Calculated properties

We ran r²SCAN on an O vacancy with added H near the interface of amorphous Al2O3 on amorphous InGaZnO4 (2.0 Å into the amorphous Al2O3 from interface 1) (remark: one site in one model; a lower structure may be missing; the passivant doesn't stay bonded at the defect; its depth differs with its charge; not checked against measurements) and found that its binding energy Eb referenced to an isolated H atom, positive for a bound state, with the defect charge unchanged at +2 is 2.00 eV.
We ran r²SCAN on an O vacancy with added H near the interface of amorphous SiO2 on amorphous InGaZnO4 (5.6 Å into the amorphous SiO2 from interface 1) (remark: one site in one model; the passivant doesn't stay bonded at the defect; its depth differs with its charge; not checked against measurements) and found that its binding energy Eb referenced to an isolated H atom, positive for a bound state, with the defect charge unchanged at +2 is 1.99 eV.
We ran r²SCAN on an O dangling bond (backed by one Si) with added H near the interface of SiO2 on Si(111) (depth in a-SiO₂ = 4.2 Å, relative to interface 1) (remark: one site in one model; the defect moves or rebonds away from this site; a lower structure may be missing; the same calculation in HSE06 missed its lab check) and found that its binding energy relative to an isolated H atom with the Fermi level at the Si valence band maximum (positive = bound) is 2.68 eV, its binding energy Eb with respect to a free H atom (EF at Si mid-gap, Eb > 0 if bound) is 3.05 eV and its binding energy referenced to a single H atom in vacuum (n-type limit with EF at the Si CBM, positive for exothermic binding) is 3.43 eV.
When a regular C-C bond with added H near the interface of SiO2 on the polar faces of 4H-SiC (model 4) (1.1 Å into the 4H-SiC from its (0001) silicon-face interface with SiO₂ (interface 1)) is calculated with HSE (remark: one site in one model; the passivant doesn't stay bonded at the defect; the defect moves or rebonds away from this site; not checked against measurements), the binding energy Eb referenced to an isolated H atom, positive for a bound state, with the defect charge unchanged at 0 is 1.43 eV.
When V_O + H near the interface of a-Al₂O₃ on bixbyite In₂O₃(001) (distance to interface 1: 2.4 Å, bixbyite In₂O₃ side) is calculated with r²SCAN (remark: one site in one model; the passivant doesn't stay bonded at the defect; its depth differs with its charge; not checked against measurements), the H binding energy Eb (vs. free atom, EF at the bixbyite In₂O₃ VBM, positive = bound) is 4.26 eV and the H binding energy Eb (free-atom reference, positive if bound, EF at bixbyite In₂O₃ midgap) is 3.42 eV.